Er3WN3 (space group P4/nmm), dilute O solute / r2SCAN meta-GGA / solution energy of O on the N site: -7.30 eV / ΔH_sol(O on N site) at saturation: -0.19 eV / change in supercell volume on replacing one nitrogen atom with oxygen: -2.4 Å3
CaY4N4 (space group R3m), dilute O solute / r2SCAN meta-GGA / solution energy of O on the N site: -7.42 eV / ΔH_sol(O on N site) at saturation: -0.48 eV / change in supercell volume on replacing one nitrogen atom with oxygen: -4.2 Å3